First-principles data

ordered ZnSe0.5Te0.5 (I-42d) | DFT-PBEsol | B0 57 GPa
Al3Ir4W (P4/mmm) | DFT-PBEsol | B0 266 GPa
AuPd4Hf (F-43m) | DFT-HSE06 | B0 177 GPa
AuSr2 (I4/mcm) | DFT-PBEsol | B0 29 GPa
Ga3SbN3As (P3m1) | MACE-MPA-0 (machine-learned potential) | B0 69 GPa
LaPtAs (P63/mmc) | SevenNet-0 (machine-learned potential) | B0 97 GPa
HgIn4As4Se (R3m) | DFT-PBEsol | B0 54 GPa
ordered NbW0.5Mo0.5 (Fm-3m) | DFT-HSE06 | B0 246 GPa
ordered Sn0.375Si0.625 (P-43m) | vdW-DF-cx | B0 67 GPa
NbTaZr (P3m1) | PET-OMat-S (machine-learned potential) | B0 135 GPa
MoTa2Nb (F-43m) | HISS | B0 224 GPa
Cr2Sn3Ge (Amm2) | DFT-HSE06 | B0 123 GPa
Al2InP2N (P3m1) | PET-OMAD-S (machine-learned potential) | B0 93 GPa
In3CoNi2 (Cmmm) | MACE-MPA-0 (machine-learned potential) | B0 90 GPa
Pb2Rb2S3 (C2/m) | HISS | B0 15 GPa
Sn2GaMgBa (I-4m2) | DFT-PBEsol | B0 41 GPa